compound	system	method	remark	result
hydroxyl-terminated monoclinic HfO₂(1̄11) with 2.3 terminal and 2.3 bridged OH per nm²	band of the antisymmetric C-H stretch of CH3 bonded to Al (2 modes per cell) at the reacting site after the step O-H* + AlMe3 → O-AlMe2* + CH4, 1.3 nm² cell	r2SCAN+rVV10	the product may have lower forms	mean length of the stretching bonds 1.096 Å; Cartesian force constant between the bond's two atoms (along the bond) 29.5 eV/Å²
a-InGaZnO₄ with 6.9 surface OH sites per nm²	band of the In-O stretch of OH bonded to Ga and In (mixed with the Ga-O stretch of OH bonded to Ga and In; one mode per cell) at the reacting site before the step O-H* + O-AlMe2* → (O)2AlMe* + CH4 (earlier: AlMe3 monomer binds at O-H and loses Me as CH4), 1.2 nm² cell	rev-vdW-DF2	one small patch, and a learned potential made the glass	mean length of the stretching bonds 2.114 Å
pristine Mo(110)	band of the N-H stretch of NH bonded to two Mo and N (one mode per cell) at the reacting site after the step N2H4 → NHNH2* + H* (N2H4 dissociates at a bond to H), 1.1 nm² cell	DFT (PBEsol)	the product may have lower forms	mean length of the stretching bonds 1.029 Å
α-cristobalite SiO₂(101) slab bearing 4.9 single silanols (≡Si-OH) per square nanometer of surface	band of the Hf-N stretch of N bonded to two C and Hf (mixed with the torsion of CH3 bonded to C; one mode per cell) at the reacting site after the step O-H* + Hf(NEt2)4 → O-Hf(NEt2)3* + HNEt2, 1.6 nm² cell	DFT (PBEsol)	the product may have lower forms	mean length of the stretching bonds 2.140 Å
otherwise H-covered Si(110)	band of the Si-H stretch of SiH bonded to Ge and two Si (one mode per cell) at the reacting site after the step SiHCl3(g) → SiHCl2* + Cl* (at two bonded surface atoms (bare Ge and bare Ge)), 1.3 nm² cell	DFT (PBEsol)	the product may have lower forms	mean length of the stretching bonds 1.504 Å
hydroxylated α-Al₂O₃(0001) surface with 15.3 bridging OH groups per nm²	band of the antisymmetric Ru-C stretch of C bonded to O and Ru (mixed with the skeletal bend at Ru bonded to six C and O; rock of CH3 bonded to C; the lower in wavenumber of 2 such; one mode per cell) at the reacting site after the step Ru(dmbd)(CO)3 → Ru(dmbd)(CO)2* + CO (dmbd = 2,3-dimethylbutadiene), 1.4 nm² cell	rev-vdW-DF2	the product may have lower forms	mean length of the stretching bonds 1.885 Å
(2×2)-O/Ir(111), 0.25 ML in fcc hollow sites	band of the symmetric Ru-C stretch of CH bonded to two C and Ru (one mode per cell) at the reacting site after the step RuCp2 → Ru(C5H5)* + C5H5*, 1.0 nm² cell	r2SCAN+rVV10	the product may have lower forms	mean length of the stretching bonds 2.194 Å; Cartesian force constant between the bond's two atoms (along the bond) 5.2 eV/Å²
pristine W(110)	band of the C-H stretch of CH3 bonded to Si and W (the lower in wavenumber of 2 such; 2 modes per cell) at the reacting site after the step SiMe3(NMe2) → SiMe3* + NMe2*, 1.1 nm² cell	r2SCAN+rVV10	the product may have lower forms	mean length of the stretching bonds 1.129 Å; Cartesian force constant between the bond's two atoms (along the bond) 20.5 eV/Å²
ruthenium(0001) carrying a quarter monolayer of oxygen in hcp hollows, (2×2)	band of the antisymmetric In-C stretch of CH3 bonded to In (one mode per cell) at the reacting site after the step InMe3 → InMe2* + Me*, 1.0 nm² cell	rev-vdW-DF2	the product may have lower forms	mean length of the stretching bonds 2.140 Å
pristine Ag(111)	band of the antisymmetric C-H stretch of CH3 bonded to Si (6 modes per cell) at the reacting site after the step SiMe3(NMe2) → SiMe3* + NMe2*, 1.2 nm² cell	r2SCAN+rVV10	the product may have lower forms	mean length of the stretching bonds 1.095 Å; Cartesian force constant between the bond's two atoms (along the bond) 29.7 eV/Å²
pristine Rh(111)	band of the symmetric Mo-O stretch of O bonded to Mo and Rh (one mode per cell) at the reacting site before the step MoO2Cl* → MoO2* + Cl* (earlier: MoO2Cl2 dissociates at its bond to Cl), 1.0 nm² cell	rev-vdW-DF2	-	mean length of the stretching bonds 1.771 Å
θ-TaN(0001), with a full layer of NH in the places of the next N	band of the antisymmetric Ta-N stretch of NH bonded to three Ta (mixed with the skeletal bend at NH bonded to three Ta; the higher in wavenumber of 2 such; 7 modes per cell), 0.9 nm² cell	rev-vdW-DF2	an idealized termination	mean length of the stretching bonds 2.100 Å
bare Al(111)	band of the Al-F stretch of F bonded to two Al (one mode per cell) at the reacting site after the step MoF6 → MoF5* + F*, 1.1 nm² cell	DFT (PBEsol)	the product may have lower forms	mean length of the stretching bonds 1.848 Å
ZB ZnS(110) at a coverage of 1 H₂S per top-layer Zn (2/3 as H₂S*, 1/3 as SH* + H*)	band of the S-H stretch of weakly hydrogen-bonded SH bonded to Si and Zn (one mode per cell) at the reacting site after the step S-H* + SiMe3(NMe2) → S-SiMe3* + HNMe2, 1.2 nm² cell	rev-vdW-DF2	the product may have lower forms	mean length of the stretching bonds 1.365 Å
adsorbate-free monoclinic ZrO₂(1̄11)	band of the Mo-O stretch of O bonded to Mo and Zr (the lower in wavenumber of 2 such; one mode per cell) at the reacting site after the step MoO2Cl2 → MoO2Cl* + Cl*, 1.3 nm² cell	r2SCAN+rVV10	the product may have lower forms	mean length of the stretching bonds 1.758 Å; Cartesian force constant between the bond's two atoms (along the bond) 33.2 eV/Å²
Si₀.₅Ge₀.₅(100)-(2×1) with the single dangling bond of every dimer atom passivated by H	band of the C-C stretch of CH3 bonded to C (mixed with the N-C stretch of CH2 bonded to C and N; the lower in wavenumber of 2 such; 2 modes per cell) at the reacting site after the step Si-H* + Hf(NEtMe)4 → Si-Hf(NEtMe)3* + HNEtMe, 1.2 nm² cell	DFT (PBEsol)	one random arrangement of the alloy; the product may have lower forms	mean length of the stretching bonds 1.524 Å
clean p(2×2)-reconstructed Ge(100) surface with asymmetric dimers	band of the antisymmetric C-H stretch of CH2 bonded to C and N (the higher in wavenumber of 2 such; 2 modes per cell) at the reacting site after the step Hf(NEtMe)4 → Hf(NEtMe)3* + NEtMe*, 1.3 nm² cell	r2SCAN+rVV10	the product may have lower forms	mean length of the stretching bonds 1.098 Å; Cartesian force constant between the bond's two atoms (along the bond) 28.4 eV/Å²
bare In₂O₃(111) (bixbyite, Ia-3)	band of the Hf-Cl stretch of Cl bonded to Hf (mixed with the In-O stretch of O bonded to Hf and two In; the higher in wavenumber of 2 such; one mode per cell) at the reacting site after the step HfCl4 → HfCl3* + Cl*, 1.8 nm² cell	rev-vdW-DF2	the product may have lower forms	mean length of the stretching bonds 2.322 Å
bare GaN(10-10)	band of the antisymmetric Ga-N stretch of N bonded to three Ga and Si (mixed with the Ga-N stretch of N bonded to two C and Ga; the lower in wavenumber of 2 such; one mode per cell) at the reacting site after the step SiMe3(NMe2) → SiMe3* + NMe2*, 1.0 nm² cell	rev-vdW-DF2	the product may have lower forms	mean length of the stretching bonds 2.019 Å
β-Si₃N₄(0001) with NH₂ and NH coverages of 6.0 and 6.0 nm⁻²	band of the antisymmetric N-H stretch of NH2 bonded to Hf (the higher in wavenumber of 2 such; one mode per cell) at the reacting site after the step N-HfCl2(NH2)* + NH3 → N-HfCl(NH2)2* + HCl (earlier: HfCl4 binds at N-H and loses Cl as HCl, then NH3 replaces the grafted group's Cl with NH2, releasing HCl), 1.5 nm² cell	r2SCAN+rVV10	the product may have lower forms	mean length of the stretching bonds 1.012 Å; Cartesian force constant between the bond's two atoms (along the bond) 41.7 eV/Å²
AlN(101̄0) passivated with one NH₂ group on every outermost Al and one H atom on every outermost N	band of the N-H stretch of weakly hydrogen-bonded NH bonded to three Al (one mode per cell) at the reacting site before the step N-H* + N-Hf(NH2)3* → (N)2Hf(NH2)2* + NH3 (earlier: HfCl4 binds at N-H and loses Cl as HCl, then NH3 replaces the grafted group's Cl with NH2, releasing HCl (three times)), 0.9 nm² cell	DFT (PBEsol)	another conformer than in r2SCAN+rVV10	mean length of the stretching bonds 1.037 Å
GaAs(110) passivated with one OH group on every outermost Ga and one H atom on every outermost As	band of the symmetric Si-C stretch of CH3 bonded to Si (one mode per cell) at the reacting site after the step O-H* + SiMe3(NMe2) → O-SiMe3* + HNMe2, 1.4 nm² cell	DFT (PBEsol)	the product may have lower forms	mean length of the stretching bonds 1.875 Å